DFT results

LaSn3P4 [Pm-3m]
functional: DFT-PBEsol
remark: doubtful
density of electronic states g(E) within roughly 0.4 eV on either side of the Fermi level: 0.387 states/eV per atom

BaPdSe [Cmcm]
functional: DFT-PBEsol
density of electronic states g(E) within roughly 0.4 eV on either side of the Fermi level: 0.088 states/eV per atom
maximum phonon frequency at Γ (simulation cell): 182.2 cm⁻¹

intermetallic VMo3Cu4Al4 [I4mm], at p = 8 GPa
functional: DFT-HSE06
density of electronic states g(E) within roughly 0.4 eV on either side of the Fermi level: 0.319 states/eV per atom

As3Ga5In2N4 [Cm]
functional: DFT-HSE06
density of electronic states g(E) within roughly 0.4 eV on either side of the Fermi level: 0.041 states/eV per atom

ordered Co5Si0.5Ge0.5 [C2/m]
functional: DFT-PBEsol
remark: doubtful: it relaxed to a cell whose proportions differ from the given one's by over 8%
density of electronic states g(E) within roughly 0.4 eV on either side of the Fermi level: 1.263 states/eV per atom
spin polarization P close to the Fermi level: -38.95 %
Hill shear modulus: 96.44 GPa
Young's modulus (Voigt–Reuss–Hill average): 253.1 GPa
maximum phonon frequency at Γ (simulation cell): 328.9 cm⁻¹
maximum spin magnetic moment on a single atom: 1.384 μB

intermetallic Pd3In [R-3m]
functional: rev-vdW-DF2
density of electronic states g(E) within roughly 0.4 eV on either side of the Fermi level: 0.791 states/eV per atom

intermetallic Pt4AgTi3Cu2 [Pmmm]
functional: revTPSS
density of electronic states g(E) within roughly 0.4 eV on either side of the Fermi level: 0.667 states/eV per atom

Sr4BaZn [P4/mmm]
functional: DFT-r2SCAN
density of electronic states g(E) within roughly 0.4 eV on either side of the Fermi level: 1.176 states/eV per atom
maximum phonon frequency at Γ (simulation cell): 110.3 cm⁻¹

WHf3S8 (tungsten hafnium sulfide) [P-6m2]
functional: HLE17
density of electronic states g(E) within roughly 0.4 eV on either side of the Fermi level: 0.321 states/eV per atom

Ag2ZnSe4 [I41/a], on the lattice of Ag2CdSe4
functional: HSE12
density of electronic states g(E) within roughly 0.4 eV on either side of the Fermi level: 0.170 states/eV per atom

Nb3SeTe8 [C2/m], sheared by +3.38% between the [100] and [010] axes
functional: optB88-vdW
density of electronic states g(E) within roughly 0.4 eV on either side of the Fermi level: 0.749 states/eV per atom
strain energy Es: 0.919 meV per atom
τ_shear: 0.295 GPa

Mo5Al [P2/m]
functional: HSEsol+SOC
density of electronic states g(E) within roughly 0.4 eV on either side of the Fermi level: 0.661 states/eV per atom